Computed values

Compound & Space group & System & Theory & Remark & Result & experimental value \\
\hline
w-InN & - & (10$\bar{1}$0) face, thickness t = 6.2 Å & PET-OMat-S+D3(BJ) (machine-learned potential) & - & surface energy per unit area 1.42 J/m2 & - \\
HfN & No. 194 & $\mathrm{N_{i}}$ (q = 0), 36-atom supercell & SCAN & - & density of electronic states g(E) within roughly 0.4 eV on either side of the Fermi level 0.210 states/eV per atom & - \\
4H-SnS$_2$ & - & two-dimensional structure, layer count 2 & DFT (LDA) & - & conduction band minimum below the vacuum level 5.61 eV & SnS2 (P-3m1): electron affinity = 4.24 eV \\
ordered Si$_{0.5}$Sn$_{0.25}$Ge$_{0.25}$ & No. 115 & - & PET-OMAD-S (machine-learned potential) & - & highest Γ-point phonon frequency of the simulation cell 372.2 cm-1; energy relative to the composition-weighted average of SiGe and SiSn in their F$\bar{4}$3m forms 28.26 meV per atom & - \\
orthorhombic NaO$_4$Cl & No. 63 & (0 0 1) face, thickness t = 3.6 Å & DFT (PBEsol) & - & conduction band minimum below the vacuum level 1.91 eV & - \\
VNbO$_4$ & No. 44 & (1 0 0) face, thickness t = 6.0 Å & DFT (PBE) & - & density of electronic states g(E) within roughly 0.2 eV on either side of the Fermi level 0.324 states/eV per atom; spin polarization ratio near the Fermi energy 98.09 %; highest spin magnetic moment among all atomic sites 1.599 μ_B & - \\
RhCu2Ag & P2/m & - & PET-OMat-S (machine-learned potential) & - & polycrystalline transverse sound velocity 2.188 km s⁻¹; Debye characteristic temperature from elastic data 303.9 K & - \\
ordered Cs$_{0.75}$K$_{0.25}$Cl & No. 229 & - & DFT (r2SCAN) & - & formation energy from the elements -2.19 eV per atom & - \\
YSc$_2$InN$_4$ & No. 123 & - & vdW-DF-cx & - & calculated largest energy gap near the Fermi level 0.286 eV; calculated HOMO-LUMO gap 0.286 eV & - \\
alpha-Ti & - & (10$\bar{1}$0) face, thickness t = 10.2 Å & DFT (PBEsol) & - & work function 3.93 eV & Ti (P63/mmc): work function = 4.2 eV (photoelectric emission) \\
Na$_3$LiAgCl$_3$Br$_2$ & No. 44 & - & PET-MAD-S 1.6 (machine-learned potential) & - & bulk modulus K 30 GPa & - \\
chalcopyrite CuGaSe$_2$ & No. 122 & (1 1 0) face, thickness t = 5.9 Å & DFT (LDA) & doubtful: it includes the strain energy of another functional's geometry & surface energy per unit area 0.55 J/m2 & - \\
In2AlGaN4 & Pm & - & DFT (PBE) & - & mean atomic volume 13.4 Å3/atom & - \\
NaCl-type YAs & - & (0 0 1) face, thickness t = 14.6 Å & DFT (PBEsol) & - & work function 4.11 eV & - \\
CdZnSe2 & Pmc21 & (010) surface, 21.6 Å film & DFT (PBEsol) & - & ionization potential (IP) 5.58 eV & - \\
ordered Hf$_{0.5}$Zr$_{0.5}$GeO$_4$ & No. 5 & $\mathrm{In_{Ge}}$ (site 1 of 2), 1 in every 4 substituted & DFT (PBEsol) & doubtful: it relaxed to a cell whose proportions differ from the given one's by over 8% & total spin moment per cell 1 μ_B; highest spin magnetic moment among all atomic sites 0.086 μ_B & - \\
rock-salt TiN & No. 225 & (1 1 0) face, thickness t = 5.9 Å & DFT (r2SCAN) & - & work function 3.17 eV & TiN (Fm-3m): work function = 3.74 eV (approximate value) \\
YScN2 & P4/mmm & - & DFT (PBE) & - & bulk modulus K 174 GPa & - \\
Hf3CN2 & I4/mmm & neutral O interstitial, 30-atom cell & DFT (PBE) & - & density of electronic states g(E) within roughly 0.4 eV on either side of the Fermi level 0.213 states/eV per atom & - \\
Sr$_2$TiSnO$_6$ & No. 87 & (1 0 0) face, thickness t = 11.2 Å & DFT (PBE) & - & conduction band minimum below the vacuum level 3.76 eV & - \\
Al & Fm-3m & (001) surface, 8.0 Å film & DFT (PBE) & - & work function 4.26 eV & work function = 4.41 eV (fcc, (001) face) \\
Zr$_2$TiSnO$_8$ & No. 119 & - & DFT (PBE) & - & mean atomic volume 13.1 Å3/atom & - \\
ordered Mg$_{0.5}$Zn$_{0.5}$Al$_2$O$_4$ & No. 216 & $\mathrm{N_{O}}$ (next to 3 Al and 1 Mg), doped with 12.5% nitrogen & DFT (PBEsol) & - & total spin moment per cell 1 μ_B & - \\
rock-salt ZrN & - & (1 1 0) face, thickness t = 8.1 Å & DFT (PBE) & - & average nearest-neighbor distance 2.192 Å; film thickness (nucleus to nucleus) 6.313 Å; minimum interatomic distance 2.164 Å & - \\
Ga4P2AsSb & R3m & Sn substituting for Sb, 1 in 4 & DFT (PBE) & doubtful: the moment doesn't fit the electron count, so bands are partly filled on this k-mesh & calculated HOMO-LUMO gap 0.000 eV & - \\
Zr6AlSn & Pm-3 & Ge substituting for Al, 1 in 4 & TPSS & - & density of electronic states g(E) within roughly 0.4 eV on either side of the Fermi level 1.230 states/eV per atom & - \\
ordered GaSe$_{0.5}$S$_{0.5}$ & No. 156 & two-dimensional structure, layer count 3 & PBE+D3(BJ) & doubtful & ionization potential (IP) 5.65 eV & - \\
Ge8S2Se3Te3 & Pm & Bi substituting for Ge (site 4 of 8), 12.5% Bi & rVV10 & - & cell length a 9.010 Å; b lattice parameter 4.033 Å; c 11.86 Å; average bond length at the dopant site (3 nearest neighbors) 3.081 Å; volume change per atom 1.850 % & - \\
ordered Ga$_{0.5}$Al$_{0.5}$N & No. 156 & (11$\bar{2}$0) face, thickness t = 6.3 Å & HSE06@PBE & - & ionization potential (IP) 6.75 eV & - \\
FeCoNi$_2$ & No. 47 & (1 1 0) face, thickness t = 8.0 Å & DFT (r2SCAN) & - & net magnetic moment μ 1.53 Bohr magnetons per atom & - \\
CoAl3 & Pm-3m & - & DFT (PBEsol) & - & density of electronic states g(E) within roughly 0.2 eV on either side of the Fermi level 0.374 states/eV per atom & - \\
LuF3 & P-3m1 & (10-10) surface, 13.4 Å film & LAK & doubtful: it includes the strain energy of another functional's geometry & surface energy per unit area 0.53 J/m2 & - \\